Simulation summary

1. Sr3Co2O4Cl2, (101) film, about 8 Å thick, with Fe for the outermost Co: PBEsol magnetization M 0.51 μB/atom
2. Fe<sub>2</sub>Co<sub>2</sub>Ge, (0001)-oriented slab, ~12 Å thick, indexed on the ordered crystal's axes, outermost Fe replaced by Mn: GAM magnetization M 1.77 μB/atom
3. CrIrAl<sub>2</sub> (110) (space group No. 225), 6.4 Å thin film: HSE06 magnetization M 0.96 μB/atom
4. Eu<sub>2</sub>O<sub>2</sub>S (10-11) (space group No. 164), 8.9 Å thin film: HSE06 magnetization M 2.40 μB/atom